Formula  Symmetry  Theory  Result
cesium cadmium orthophosphate  P2$_{1}$  DFT (r2SCAN)  d$_{NN}$(P–O) 1.54 Å; d$_{NN}$(Cd–O) 2.16 Å; d$_{NN}$(Cs–O) 2.93 Å
praseodymium bismuth nitride (Pr$_{2}$BiN)  P4/nmm  r2SCAN+rVV10  d$_{NN}$(Pr–N) 2.30 Å; d$_{NN}$(Pr–Bi) 3.37 Å
potassium lanthanum palladium oxide (KLaPdO$_{3}$)  C2/m  DFT (r2SCAN)  d$_{NN}$(Pd–O) 2.01 Å; d$_{NN}$(La–O) 2.39 Å; d$_{NN}$(K–O) 2.71 Å
calcium scandium rhodium oxide (Ca$_{3}$ScRhO$_{6}$)  R$\bar{3}$c  DFT (r2SCAN)  d$_{NN}$(Rh–O) 2.04 Å; d$_{NN}$(Sc–O) 2.13 Å; d$_{NN}$(Ca–O) 2.32 Å
Hg2CdZnS4  I-42m  DFT (r2SCAN)  d$_{NN}$(Zn–S) 2.34 Å; d$_{NN}$(Cd–S) 2.55 Å; d$_{NN}$(Hg–S) 2.56 Å
tantalum selenide (Ta$_{2}$Se)  P4/nmm  r2SCAN+rVV10  d$_{NN}$(Ta–Se) 2.67 Å; shortest Ta–Ta distance 2.83 Å
ThCr2Si2-type LaCo$_{2}$P$_{2}$  I4/mmm  DFT (r2SCAN)  d$_{NN}$(Co–P) 2.20 Å; d$_{NN}$(La–P) 3.16 Å
nickel iron selenide (NiFe$_{2}$Se$_{4}$)  C2/m  DFT (r2SCAN)  d$_{NN}$(Fe–Se) 2.41 Å; d$_{NN}$(Ni–Se) 2.48 Å
CaAg2MgF6  P21/c  DFT (r2SCAN)  d$_{NN}$(Mg–F) 1.98 Å; d$_{NN}$(Ca–F) 2.23 Å; d$_{NN}$(Ag–F) 2.40 Å
Ba₂LaGaS₅  P1̄  r2SCAN+rVV10  d$_{NN}$(Ga–S) 2.23 Å; d$_{NN}$(La–S) 2.81 Å; d$_{NN}$(Ba–S) 3.13 Å
BaNi3V2O8(OH)2  R-3m  r2SCAN+U  d$_{NN}$(O–H) 0.98 Å; d$_{NN}$(V–O) 1.66 Å; d$_{NN}$(Ni–O) 1.95 Å; d$_{NN}$(Ba–O) 2.84 Å
alpha-sodium hexahydroaluminate  -  DFT (r2SCAN)  d$_{NN}$(Al–H) 1.75 Å; d$_{NN}$(Na–H) 2.21 Å
Ba$_{2}$NiTeO$_{6}$  R$\bar{3}$m  r2SCAN+U  d$_{NN}$(Te–O) 1.93 Å; d$_{NN}$(Ni–O) 2.03 Å; d$_{NN}$(Ba–O) 2.85 Å
potassium praseodymium bromide (K$_{2}$PrBr$_{5}$)  Pnma  r2SCAN+rVV10  d$_{NN}$(Pr–Br) 2.95 Å; d$_{NN}$(K–Br) 3.29 Å
indium gallium oxide (InGaO$_{2}$)  R$\bar{3}$m  DFT (r2SCAN)  d$_{NN}$(Ga–O) 2.00 Å; d$_{NN}$(In–O) 2.26 Å
calcium bismuth tantalate  Cmc2$_{1}$  DFT (r2SCAN)  d$_{NN}$(Ta–O) 1.88 Å; d$_{NN}$(Bi–O) 2.17 Å; d$_{NN}$(Ca–O) 2.36 Å